First-principles data

| Compound | Space group | Method | Remark | Result |
|---|---|---|---|---|
| cubic Ti3In intermetallic | Pm-3n, No. 223 | r²SCAN | - | heat of formation -0.18 eV/atom |
| Nb2IrBe2 | Immm | GGA-PBEsol | - | heat of formation -0.42 eV/atom |
| I4/mmm In(110) on F-43m GaN(110) | - | r²SCAN+rVV10 | - | shortest nearest-neighbour distance across the interface 2.22 Å; interfacial dipole energy -0.473 eV |
| PbSe(100) with a BaSiF6(10-10) overlayer | - | r²SCAN+rVV10 | - | interface separation energy 0.242 J m-2; shortest nearest-neighbour distance across the interface 2.99 Å; interfacial dipole energy 0.0579 eV |
| ZnF2(100) deposited on NbBO4(110) | - | r²SCAN+rVV10 with HSE06 band edges | - | valence band step from NbBO4 to ZnF2 -1.57 eV; conduction band step from NbBO4 to ZnF2 0.283 eV |
| InSb(100) with a RbCl(100) overlayer | - | r²SCAN+rVV10 | - | interface separation energy 0.308 J m-2; shortest nearest-neighbour distance across the interface 2.81 Å; interfacial dipole energy -1.08 eV |
| cubic ZrO2(111) with a SrF2(111) overlayer | - | r²SCAN+rVV10 | - | interface separation energy 0.806 J m-2; shortest nearest-neighbour distance across the interface 2.07 Å; interfacial dipole energy -1.03 eV |
| In4Sn3O12(001) with a CdBr2(0001) [4H polytype] overlayer | - | r²SCAN+rVV10 | - | interface separation energy 0.265 J m-2; shortest nearest-neighbour distance across the interface 3.00 Å; interfacial dipole energy -0.436 eV |
| BaS(100) deposited on Bi12SiO20(100) | - | r²SCAN+rVV10 with HSE06 band edges | - | valence band step from Bi12SiO20 to BaS 0.808 eV; conduction band step from Bi12SiO20 to BaS 0.504 eV |
| NaCl(100) with a Ti5Se4(110) overlayer | - | r²SCAN+rVV10 | this method failed a lab check: work of separation | interface separation energy 0.312 J m-2 |
| β-Ga1.75In0.25O3/β-Ga1.75Al0.25O3 heterojunction grown on β-Ga2O3(−201) | - | a dielectric-dependent hybrid with spin–orbit coupling | - | conduction band step from β-Ga1.75In0.25O3 to β-Ga1.75Al0.25O3 0.208 eV; calculated band gap of β-Ga1.75In0.25O3 4.87 eV; calculated band gap of β-Ga1.75Al0.25O3 5.25 eV |
| Rb2Se(110) deposited on Cu3NbSe4(110) | - | r²SCAN+rVV10 with HSE06 band edges | - | valence band step from Cu3NbSe4 to Rb2Se 0.0481 eV; conduction band step from Cu3NbSe4 to Rb2Se 0.530 eV |
| MgTa4N3 | P-1 | r²SCAN | - | work of adhesion to the (10−10) face of GaN calculated with the r²SCAN meta-GGA 2.02 J m-2; r2SCAN adhesion-to-cohesion ratio on the (10−10) surface of GaN 0.46 |
| Fm-3m SrCl2(110) on P21/c LaVO4(001) | - | r²SCAN+rVV10 | - | interface separation energy 0.775 J m-2; shortest nearest-neighbour distance across the interface 2.43 Å; interfacial dipole energy -0.796 eV |
| β-Ga1.75Al0.25O3/β-Ga0.5Al1.5O3 heterojunction grown on β-Al0.75Ga1.25O3(−201) | - | a dielectric-dependent hybrid with spin–orbit coupling | this method failed a lab check: barrier for holes | valence band step from β-Ga0.5Al1.5O3 to β-Ga1.75Al0.25O3 0.368 eV |
| rhombohedral vanadium beryllium silicide (V2Be3Si) | R-3m, No. 166 | r²SCAN | - | magnetization M 0.00 Bohr magnetons per atom |
| hexagonal LiSi2N3 | P61, No. 169 | r²SCAN | - | D_calc 3.06 g/cm3; atomisation energy per atom 5.48 eV/atom |
| Im-3m Fe(110) on Fm-3m K2Te(110) | - | r²SCAN+rVV10 with HSE06 band edges | this method failed a lab check: a barrier's change between two metals on one substrate | barrier height ΦBn 0.429 eV; barrier height ΦBp 2.35 eV |
| AgAlSe2(101) with a LiF(100) overlayer | - | r²SCAN+rVV10 | - | interface separation energy 0.404 J m-2; shortest nearest-neighbour distance across the interface 1.78 Å; interfacial dipole energy -2.35 eV |
| SrHCl(001) deposited on As2Te3(100) | - | r²SCAN+rVV10 with HSE06 band edges | - | valence band step from As2Te3 to SrHCl -2.03 eV; conduction band step from As2Te3 to SrHCl 2.34 eV |
| baddeleyite-type ZrO2(001)–Ag(111) interface | - | r²SCAN+rVV10 | - | interface spacing 2.11 Å |
| V/CdSe(10-10) interface | - | r²SCAN | - | interface energy E_int 0.213 J m-2 |
| rhombohedral cadmium indium tin oxide (CdIn5Sn2O12) | R3, No. 146 | r²SCAN | - | magnetization M 0.00 Bohr magnetons per atom |
| GaS(0001) deposited on hexagonal MoS2(0001), fit 2 | - | r²SCAN+rVV10 with HSE06 band edges | - | valence band step from MoS2 to GaS -0.398 eV; conduction band step from MoS2 to GaS 0.433 eV |